Simulation summary

* CaF2 in Fm-3m, Y on Ca's site next to a vacancy of Ca: PBE0 acceptor level (0/-1) above E_v 1.92 eV
* Ag2InBSe4(110) slab in I-4, no. 82, terminated by AgBSe2 over Se, from the bulk band edges: r²SCAN CBM depth below vacuum 4.77 eV
* Co2FeGa0.25Si0.75 in Fm-3m, no. 225, chemically disordered alloy: r²SCAN enthalpy of formation -0.39 eV per atom
* RuAl2(010) slab in Fddd, no. 70, terminated by Al over Ru, from the bulk band edges: HSE06 CBM depth below vacuum 3.87 eV